Simulation summary

At the HSE level, Sr3CaMn3TiO12 [Pma2] shows a theoretical energy gap of 1.96 eV.

According to HSEsol, Ag16Ga8Al8Se31S [P1] has a formation energy of -0.66 eV/atom.

At the r²SCAN+rVV10 level, Ti3Te2 [I4/mmm] shows a mass density of 6.01 g/cm³, an energy above the convex hull of competing phases of 76 meV/atom, a cohesive energy of 4.59 eV/atom and a density of states at the Fermi energy of 0.68 per eV per atom.

At the r²SCAN0 level, Pd8Pt7OsF48 [R-3] (remark: the magnetic order is undecided) shows a largest site-resolved magnetic moment of 1.52 μ_B, a net magnetization of 0.14 T and an energy of the lowest non-ferromagnetic order relative to the ferromagnetic state of -3 meV per magnetic atom.